{"compound": "Ba2 Cu2 S5 Th1", "space_group": "C2/m", "system": "hole carriers", "method": "HSE06+SOC", "thermoelectric power at 900 K and a carrier density of 1e+18 cm⁻³ [μV K⁻¹]": 746, "thermoelectric power at 900 K and a carrier density of 1e+19 cm⁻³ [μV K⁻¹]": 548, "thermoelectric power at 900 K and a carrier density of 1e+20 cm⁻³ [μV K⁻¹]": 350, "thermoelectric power at 900 K and a carrier density of 1e+21 cm⁻³ [μV K⁻¹]": 159}
{"compound": "Br4 K2 Zn1", "space_group": "P21/m", "system": "hole carriers", "method": "r2SCAN+SOC", "thermoelectric power at 900 K and a carrier density of 1e+18 cm⁻³ [μV K⁻¹]": 734, "thermoelectric power at 900 K and a carrier density of 1e+19 cm⁻³ [μV K⁻¹]": 536, "thermoelectric power at 900 K and a carrier density of 1e+20 cm⁻³ [μV K⁻¹]": 338, "thermoelectric power at 900 K and a carrier density of 1e+21 cm⁻³ [μV K⁻¹]": 146}
{"compound": "Al2 Cs2 O10 Si3", "space_group": "Fdd2", "system": "hole carriers", "method": "HSE06+SOC", "thermoelectric power at 900 K and a carrier density of 1e+18 cm⁻³ [μV K⁻¹]": 788, "thermoelectric power at 900 K and a carrier density of 1e+19 cm⁻³ [μV K⁻¹]": 590, "thermoelectric power at 900 K and a carrier density of 1e+20 cm⁻³ [μV K⁻¹]": 391, "thermoelectric power at 900 K and a carrier density of 1e+21 cm⁻³ [μV K⁻¹]": 194}
{"compound": "Ba2ZnSbP", "space_group": "P21/m", "system": "holes", "method": "HSE06+SOC", "thermoelectric power at 900 K and a carrier density of 1e+18 cm⁻³ [μV K⁻¹]": 474, "thermoelectric power at 900 K and a carrier density of 1e+19 cm⁻³ [μV K⁻¹]": 344, "thermoelectric power at 900 K and a carrier density of 1e+20 cm⁻³ [μV K⁻¹]": 162, "thermoelectric power at 900 K and a carrier density of 1e+21 cm⁻³ [μV K⁻¹]": 22}